the gas-phase reaction AlCpI2 → AlCp + I2 was studied in transition-state theory on PBE0-D3(BJ) with Lindemann falloff (remark: the same calculation in ωB97M-V missed its lab check on main-group rates; the saddle lies below the separated products; a bond opens before this saddle, over an unknown barrier), where its lg(k<sub>upper</sub> / s⁻¹) at 300 °C, 100 Pa of N<sub>2</sub> equals -11.7.
Within a collision-limit estimate on CCSD(T)//PBE0-D3(BJ) with Lindemann falloff, the gas-phase reaction NbCl5 → NbCl4 + Cl (remark: not checked against measurements) is found to have a lg(k<sub>upper</sub> / s⁻¹) at 300 °C, 100 Pa of N<sub>2</sub> of -7.7.
the gas-phase reaction cyclo[C(CH3)(SiI3)CHCHCHCH] → cyclo[C(CH3)(SiI2)CHCHCHCH] + I was studied in a collision-limit estimate on r²SCAN-D4//PBE0-D3(BJ) with Lindemann falloff (remark: not checked against measurements), where its lg(k<sub>upper</sub> / s⁻¹) at 300 °C, 100 Pa of N<sub>2</sub> equals -7.2.
Within a collision-limit estimate on ωB97M-V//PBE0-D3(BJ) with Lindemann falloff, the gas-phase reaction CH3C(CH2)NC(CH3)NC(CH3)CH3 → CH3C(CH2)NCCH3 + CH3C(CH3)N (remark: not checked against measurements) is found to have a lg(k<sub>upper</sub> / s⁻¹) at 300 °C, 100 Pa of N<sub>2</sub> of -10.3.